Calculated properties

PBEsol predicts that SrGaSnH (space group P3m1) (-0.8% biaxial strain in the (0001) plane) has a transverse acoustic velocity v_T in polycrystalline form of 2.518 km/s and a θ_D from the mean sound velocity of 299.9 K. Experimentally, unstrained GaAs (F-43m) has a transverse speed of sound of 3.35 km/s (300 K). Experimentally, unstrained GaAs (cubic, F-43m) has a Debye temperature of 344 K. PBEsol predicts that GaAs (+2.4% [110] uniaxial strain) has a transverse acoustic velocity v_T in polycrystalline form of 2.844 km/s and a θ_D from the mean sound velocity of 330.0 K. PBE gives cubic ordered NaI0.75Cl0.25 (space group Pm-3m) a transverse acoustic velocity v_T in polycrystalline form of 1.688 km/s and a θ_D from the mean sound velocity of 175.9 K. PBEsol gives Cu3AgI4 (space group P-43m) a transverse acoustic velocity v_T in polycrystalline form of 1.459 km/s and a θ_D from the mean sound velocity of 161.4 K. Measurements on Pb0.50Sn0.50Te (alloy, NaCl structure, Fm-3m) find a Debye temperature of 181.7 K (from elastic constants, from room-temperature elastic constants). PBE predicts that tetragonal PbSnTe2 (space group P4/mmm) has a transverse acoustic velocity v_T in polycrystalline form of 1.907 km/s and a θ_D from the mean sound velocity of 194.1 K. PET-OMAD-S (machine-learned potential) gives Sr3CaTe4 (space group Pm-3m) a transverse acoustic velocity v_T in polycrystalline form of 2.111 km/s and a θ_D from the mean sound velocity of 213.4 K. PBE predicts that cubic ordered HgTe0.75S0.25 (space group P-43m) has a transverse acoustic velocity v_T in polycrystalline form of 1.270 km/s and a θ_D from the mean sound velocity of 131.2 K. PBEsol gives rhombohedral ordered Ge0.25Si0.75 (space group R3m) a transverse acoustic velocity v_T in polycrystalline form of 4.341 km/s and a θ_D from the mean sound velocity of 521.6 K. PET-OMAD-S (machine-learned potential) gives cubic ordered Rb0.25K0.75I (space group Pm-3m) a transverse acoustic velocity v_T in polycrystalline form of 1.248 km/s and a θ_D from the mean sound velocity of 117.1 K. PBEsol predicts that In2SbP (space group P-4m2) has a transverse acoustic velocity v_T in polycrystalline form of 2.124 km/s and a θ_D from the mean sound velocity of 227.8 K. PBEsol predicts that trigonal ordered Mg0.5Zn0.5O (space group P3m1) (under biaxial strain of -1.5% in the (0001) plane) has a transverse acoustic velocity v_T in polycrystalline form of 3.108 km/s and a θ_D from the mean sound velocity of 459.6 K. PBEsol predicts that rhombohedral ordered Al0.5Ga0.5P (space group R3m) has a transverse acoustic velocity v_T in polycrystalline form of 3.891 km/s and a θ_D from the mean sound velocity of 472.2 K. PBE gives RbKH2 (space group P4/mmm) a transverse acoustic velocity v_T in polycrystalline form of 2.134 km/s and a θ_D from the mean sound velocity of 238.3 K. PBEsol predicts that orthorhombic ordered Sc0.5Al0.5YN2 (space group Cmmm) has a transverse acoustic velocity v_T in polycrystalline form of 4.849 km/s and a θ_D from the mean sound velocity of 690.4 K. PBEsol gives cubic AlCuAg (space group F-43m) (remark: doubtful) a transverse acoustic velocity v_T in polycrystalline form of 1.156 km/s and a θ_D from the mean sound velocity of 154.1 K. PET-OMAD-S (machine-learned potential) gives trigonal Al3Rh2Co (space group P-3m1) a transverse acoustic velocity v_T in polycrystalline form of 3.524 km/s and a θ_D from the mean sound velocity of 503.4 K. PBEsol predicts that tetragonal HgNa2O2 (space group I4/mmm) (under biaxial strain of -3% in the (001) plane) has a transverse acoustic velocity v_T in polycrystalline form of 2.036 km/s and a θ_D from the mean sound velocity of 276.8 K. LDA gives tetragonal Al3PAs2 (space group I-4m2) a transverse acoustic velocity v_T in polycrystalline form of 3.589 km/s and a θ_D from the mean sound velocity of 427.2 K. PBEsol predicts that cubic Zn4Se3O (space group P-43m) has a transverse acoustic velocity v_T in polycrystalline form of 2.290 km/s and a θ_D from the mean sound velocity of 285.0 K. LDA predicts that AlB2P2As (space group I-4m2) has a transverse acoustic velocity v_T in polycrystalline form of 5.192 km/s and a θ_D from the mean sound velocity of 697.8 K. PBEsol predicts that cubic ordered Mg0.25Zn0.75Te (space group P-43m) has a transverse acoustic velocity v_T in polycrystalline form of 1.936 km/s and a θ_D from the mean sound velocity of 209.4 K. PBEsol predicts that rhombohedral MgGeN2 (space group R-3m) (-0.8% [0001] uniaxial strain) has a transverse acoustic velocity v_T in polycrystalline form of 5.315 km/s and a θ_D from the mean sound velocity of 827.1 K. PET-OMAD-S (machine-learned potential) gives Sc2NiPdSb2 (space group P-4m2) a transverse acoustic velocity v_T in polycrystalline form of 2.762 km/s and a θ_D from the mean sound velocity of 339.9 K. PET-OMAD-S (machine-learned potential) gives rhombohedral Al3Ba3Si2GeH3 (space group R3) a transverse acoustic velocity v_T in polycrystalline form of 2.942 km/s and a θ_D from the mean sound velocity of 353.3 K.